crystal, symmetry, system, functional, bulk modulus [GPa], measured
double perovskite cesium sodium scandium chloride, Fm-3m, -, DFT-PBE, 19, -
NiAs-type aluminum phosphide, P63/mmc, -, WC, 110, AlP (F-43m): bulk modulus = 95 GPa
Ta2Br, C2/m, -, DFT-PBEsol, 123, -
SnSiO4, Cmmm, -, PW91+U, 225, -
In4Ga3As7, R3m, "ordering with R3m symmetry, 29% of pairs unlike", PET-OMAD-S+D3(BJ) (machine-learned potential), 62, -
CoPt2PdSi4, Pm, -, PET-OMat-S (machine-learned potential), 171, -
rock-salt lanthanum monoselenide, -, -, MACE-MPA-0 (machine-learned potential), 67, bulk modulus = 74 GPa
RbBa2PCl2, P-6m2, -, PET-OMat-S (machine-learned potential), 23, -
In5GaSbAs5, Cm, -, MACE-MPA-0 (machine-learned potential), 50, -
Zn3SSeTe, P3m1, -, PET-OMat-S (machine-learned potential), 53, -
RuCo8Ni, P3m1, -, PET-OMat-S (machine-learned potential), 178, -
GeSiO4, Cmmm, -, SevenNet-l3i5 (machine-learned potential), 241, -